r2SCAN meta-GGA run on Zn2NaCs3F8 (P-3m1) finished: Zn NQCC (absolute value) = 10.4 MHz, highest Zn NQR frequency = 3.13 MHz
r2SCAN meta-GGA run on Zr2HfN3 (P-3m1) finished: Zr NQCC (absolute value) = 1.72 MHz, highest Zr NQR frequency = 0.515 MHz
r²SCAN+U run on MgCuNa2F6 (P21/c) finished: Cu NQCC (absolute value) = 161 MHz, highest Cu NQR frequency = 80.5 MHz, electric field gradient Vzz at Mg = 0.88 ×10²¹ V/m², asymmetry parameter η of the Mg EFG tensor = 0.15, Mg NQCC (absolute value) = 4.25 MHz, highest Mg NQR frequency = 1.27 MHz
r2SCAN meta-GGA run on IrLiGe (P4/nmm) finished: Ge NQCC (absolute value) = 18.1 MHz, highest Ge NQR frequency = 3.02 MHz
r2SCAN meta-GGA run on LaRe4GeSi (Amm2) finished: Ge NQCC (absolute value) = 27.1 MHz, highest Ge NQR frequency = 4.52 MHz, electric field gradient Vzz at Si = 3.29 ×10²¹ V/m², asymmetry parameter η of the Si EFG tensor = 0.09
r²SCAN+rVV10 run on C7H7NO (P21/c) finished: N NQCC (absolute value) = 1.90 MHz, highest N NQR frequency = 1.57 MHz
r2SCAN meta-GGA run on Al2Zn2Ba (I4/mmm) finished: Zn NQCC (absolute value) = 6.52 MHz, highest Zn NQR frequency = 1.96 MHz, electric field gradient Vzz at Al = 0.39 ×10²¹ V/m², asymmetry parameter η of the Al EFG tensor = 0.00, Al NQCC (absolute value) = 1.38 MHz, highest Al NQR frequency = 0.413 MHz
r2SCAN meta-GGA run on SnGaBa (P-6m2) finished: Ga NQCC (absolute value) = 6.20 MHz, highest Ga NQR frequency = 3.10 MHz, electric field gradient Vzz at Sn = -11.4 ×10²¹ V/m², asymmetry parameter η of the Sn EFG tensor = 0.00
r²SCAN+rVV10 run on K3In2Bi2 (Immm) finished: Bi NQCC (absolute value) = 389 MHz, highest Bi NQR frequency = 60.7 MHz
r2SCAN meta-GGA run on Ga2AuCs (Cmcm) finished: Ga NQCC (absolute value) = 34.0 MHz, highest Ga NQR frequency = 17.1 MHz
r2SCAN meta-GGA run on SnAl3Ga2Ba5 (P-6m2) finished: Al NQCC (absolute value) = 3.91 MHz, highest Al NQR frequency = 1.11 MHz, electric field gradient Vzz at Sn = 1.72 ×10²¹ V/m², asymmetry parameter η of the Sn EFG tensor = 0.00
r2SCAN meta-GGA run on Ga2Au4Ca (I4/mmm) finished: Ga NQCC (absolute value) = 3.14 MHz, highest Ga NQR frequency = 1.57 MHz
r²SCAN+rVV10 run on CsHI3 (P-1) finished: H NQCC (absolute value) = 0.046 MHz, highest H NQR frequency = 0.035 MHz
r2SCAN meta-GGA run on Pt7InAs2 (I4/mmm) finished: As NQCC (absolute value) = 2.33 MHz, highest As NQR frequency = 1.16 MHz
r2SCAN meta-GGA run on SnIn2Pt2RuY3 (Amm2) finished: In NQCC (absolute value) = 78.6 MHz, highest In NQR frequency = 12.8 MHz, electric field gradient Vzz at Sn = -2.31 ×10²¹ V/m², asymmetry parameter η of the Sn EFG tensor = 0.67
r2SCAN meta-GGA run on NiLaSi (P63/mmc) finished: Ni NQCC (absolute value) = 11.1 MHz, highest Ni NQR frequency = 5.55 MHz, electric field gradient Vzz at Si = 0.56 ×10²¹ V/m², asymmetry parameter η of the Si EFG tensor = 0.00
r2SCAN meta-GGA run on MgLa2Sr (Immm) finished: La NQCC (absolute value) = 60.6 MHz, highest La NQR frequency = 11.7 MHz, electric field gradient Vzz at Mg = 0.32 ×10²¹ V/m², asymmetry parameter η of the Mg EFG tensor = 0.57, Mg NQCC (absolute value) = 1.53 MHz, highest Mg NQR frequency = 0.436 MHz
r²SCAN+U run on Cu3Ti2Ta2O12 (C2/m) finished: Ta NQCC (absolute value) = 560 MHz, highest Ta NQR frequency = 108 MHz
r2SCAN meta-GGA run on SrMgCr2O8 (P-3m1) finished: Mg NQCC (absolute value) = 3.15 MHz, highest Mg NQR frequency = 0.944 MHz, electric field gradient Vzz at Cr = 1.64 ×10²¹ V/m², asymmetry parameter η of the Cr EFG tensor = 0.00, Cr NQCC (absolute value) = 5.94 MHz, highest Cr NQR frequency = 2.97 MHz
r2SCAN meta-GGA run on InAu2Ca2 (Immm) finished: In NQCC (absolute value) = 63.4 MHz, highest In NQR frequency = 10.0 MHz
r2SCAN meta-GGA run on Ga2InBa2 (C2/c) finished: In NQCC (absolute value) = 157 MHz, highest In NQR frequency = 25.9 MHz, electric field gradient Vzz at Ga = -3.44 ×10²¹ V/m², asymmetry parameter η of the Ga EFG tensor = 0.33, Ga NQCC (absolute value) = 14.2 MHz, highest Ga NQR frequency = 7.24 MHz
r²SCAN+rVV10 run on Ra2HOAt (C2/m) finished: H NQCC (absolute value) = 0.0050 MHz, highest H NQR frequency = 0.0045 MHz, electric field gradient Vzz at At = -10.6 ×10²¹ V/m², asymmetry parameter η of the At EFG tensor = 0.67
r²SCAN+rVV10 run on Ba3SbAs (P21/c) finished: As NQCC (absolute value) = 37.0 MHz, highest As NQR frequency = 19.9 MHz
r2SCAN meta-GGA run on Mg2PdCu2 (R-3m) finished: Pd NQCC (absolute value) = 159 MHz, highest Pd NQR frequency = 47.6 MHz, electric field gradient Vzz at Cu = -1.88 ×10²¹ V/m², asymmetry parameter η of the Cu EFG tensor = 0.00, Cu NQCC (absolute value) = 10.0 MHz, highest Cu NQR frequency = 5.01 MHz